DFT results

formula; system; theory; result
first intermediate in the aqueous cleavage of the Si-O bond of SiH2(OSiH3)-OSiH3 (a cluster model of hydrogen silsesquioxane) by H3PO4; "3 further explicit waters, etchant at 1 mol/L, associative path; at this point: adduct"; B3LYP-D4/C-PCM; internuclear distance of the scissile Si–O bond to the leaving group 1.758 Å
first transition state in the aqueous cleavage of the Si-O bond of Si(OH)3-OSiH3 (a cluster model of SiO2) by H2O2 (keeping its O-O bond); "3 further explicit waters, etchant at 1 mol/L, associative path; at this point: Si-O forms and H transfer"; B3LYP-D4/C-PCM; "internuclear distance of the scissile Si–O bond to the leaving group 1.709 Å; modulus of the imaginary frequency ωi 470 cm-1; length of the forming Si–O bond 1.959 Å; angle θ between the incipient bond and the bond to the leaving group (LG) 176 °"